* amorphous InGaZnO4 of low density (4.75 g/cm³), O atom (bonded to 3 In and 1 Zn; 3.35 Å from the defect) at an O vacancy (charge +2; the missing O was bonded to 2 In and 1 Zn; nearest metals In at 2.2 Å, Zn at 2.3 Å, In at 2.4 Å, Ga at 3.2 Å and In at 3.5 Å): HSE06 on r2SCAN geometries (remark: such values missed their lab check; a learned potential made the glass; includes a lasting rearrangement of the glass) ¹⁷O quadrupole coupling C_Q (eQV_zz/h) -2.50 MHz